## CuHg₂GaTe₄ in I-42m, #121
r2SCAN+rVV10 results
calculated band gap: 0.08 eV

## K₃TaNb₂O₉ in P3m1, #156
the study of doping limits (r2SCAN, against HSE06's band edges) results
n-type doping limit below the conduction-band bottom: -0.90 eV

## double perovskite Ca₂GaNbO₆
r2SCAN meta-GGA results
formation energy: -2.97 eV per atom

## Mg₇Pt₂₃Au₄ in Cmmm, #65
r2SCAN meta-GGA results
density: 17.19 g/cm³
energy above competing phases: 20 meV/atom
cohesive energy: 5.10 eV/atom
states at Fermi level: 0.68 per eV per atom

## Cu₂O in Aem2, #39
r2SCAN+U results
bulk modulus: 81 GPa
experiment: Cu2O (Cu2O type, Pn-3m): bulk modulus 105.7 GPa (293 K, adiabatic, Hill average from single-crystal elastic constants, ultrasonic pulse)

## MgInSbTe in I2₁2₁2₁, #24
r2SCAN+rVV10 results
bulk modulus: 40 GPa

## Mg17Ni18RhO36 in C2/m
r2SCAN+U results
formation energy: -2.07 eV per atom

## InGa₂P₃ in Cc, #9
r2SCAN meta-GGA results
volume: 21.9 Å³ per atom

## LiRh₂Al in Fm-3m, #225
r2SCAN meta-GGA results
magnetic moment: 0.00 μB per atom

## Li₂CaMgAl₂N₄ in Pc, #7
DD-r2SCANH results
excess of the least direct gap over the band gap by DD-r2SCANH: 0.00 eV

## Mg2Ni21B6 in Fm-3m, (111) surface
r2SCAN meta-GGA results
remark: on the first side of (111), with the saddle 0.07 eV below the gas
barrier to splitting gaseous H2O in r2SCAN: 0.00 eV

## TaWMoAl in Pmmm, #47
r2SCAN meta-GGA results
volume: 15.9 Å³ per atom